Simulation summary

compound & space group & functional & result \\
\hline
D022 VNi₃ & - & r2SCAN & unscreened Drude plasma frequency ħω_p 3.91 eV; lowest plasmon energy 6.53 eV; solar energy absorption of an opaque layer 34 %; luminous transmittance of a 10 nm thick film 6 %; width of the hyperbolic frequency range 0.00 eV; average interband contribution to Im(ε) in the 800–2500 nm range 38 \\
SrLa₄Se₅ & C2/m & r2SCAN+rVV10 & unscreened Drude plasma frequency ħω_p 3.68 eV; minimum unscreened plasma energy over polarizations 2.94 eV; lowest plasmon energy 11.36 eV; solar energy absorption of an opaque layer 50 %; luminous transmittance of a 10 nm thick film 72 %; width of the hyperbolic frequency range 0.00 eV \\
LaCo₂C₂ & I4/mmm & r2SCAN & unscreened Drude plasma frequency ħω_p 4.37 eV; minimum unscreened plasma energy over polarizations 3.60 eV; lowest plasmon energy 11.72 eV; solar energy absorption of an opaque layer 45 %; luminous transmittance of a 10 nm thick film 25 %; width of the hyperbolic frequency range 0.00 eV \\
Ba₃Mg₂Ag₂Au₄ & P3̄m1 & r2SCAN & unscreened Drude plasma frequency ħω_p 3.62 eV; minimum unscreened plasma energy over polarizations 2.73 eV; lowest plasmon energy 7.50 eV; plasmonic quality factor −ε1/ε2 at 633 nm 0.47; solar energy absorption of an opaque layer 39 %; luminous transmittance of a 10 nm thick film 32 % \\
Ca₂Rh & I4/mmm & r2SCAN+rVV10 & unscreened Drude plasma frequency ħω_p 4.91 eV; lowest plasmon energy 10.27 eV; plasmonic quality factor −ε1/ε2 at 633 nm 0.72; solar energy absorption of an opaque layer 37 %; luminous transmittance of a 10 nm thick film 46 %; width of the hyperbolic frequency range 0.00 eV \\
La2RhPd3In2 & P3m1 & r2SCAN & unscreened Drude plasma frequency ħω_p 4.19 eV; minimum unscreened plasma energy over polarizations 3.04 eV; lowest plasmon energy 11.46 eV; plasmonic quality factor −ε1/ε2 at 633 nm 0.31; solar energy absorption of an opaque layer 40 %; luminous transmittance of a 10 nm thick film 38 % \\
SrFeF₆ & R3̄m & r2SCAN+U & unscreened Drude plasma frequency ħω_p 1.70 eV; minimum unscreened plasma energy over polarizations 1.42 eV; lowest plasmon energy 1.34 eV; width of the transparency window above the plasmon 0.47 eV; solar energy absorption of an opaque layer 80 %; luminous transmittance of a 10 nm thick film 86 % \\
BaSrPtAg & Amm2 & r2SCAN & unscreened Drude plasma frequency ħω_p 3.61 eV; minimum unscreened plasma energy over polarizations 3.13 eV; lowest plasmon energy 6.14 eV; plasmonic quality factor −ε1/ε2 at 633 nm 0.05; solar energy absorption of an opaque layer 53 %; luminous transmittance of a 10 nm thick film 41 % \\